Computed values

Task: estimate the HISS result for substitutional Ga on an Hf site near the amorphous HfO2/amorphous InGa3Zn2O8 interface (d = 1.5 Å from interface 2 into a-HfO2, local coordination 6 × O) (remark: one site in one model; includes a wider rearrangement of the stack; involves a charge at which the stack's own anions bond to each other; the same calculation in HSE06 missed its lab check).
Answer: effective correlation energy U_eff at charge state 0 -0.14 eV

Task: estimate the r2SCAN result for O interstitial near the amorphous HfO2/amorphous SiO2 interface (3.4 Å from interface 2 in a-HfO2, bonded to 2 O for q = +2 and to 4 Hf for q = -2) (remark: one site in one model; its depth differs with its charge; the same calculation in HSE06 missed its lab check).
Answer: effective correlation energy U_eff at charge state 0 2.34 eV